* KHCO3 (P21/c): r²SCAN+rVV10 shifted to the HSE06 gap E_onset (direct absorption, α = 1/μm) 8.00 eV, calculated E_onset − Eg 0.79 eV, E_onset (direct absorption, α = 10/μm) 8.58 eV, direct contribution to the absorption coefficient at 589 nm 0.00 per μm, maximum theoretical PV efficiency for a 0.5-micrometer-thick absorber (direct absorption only) 0.0 %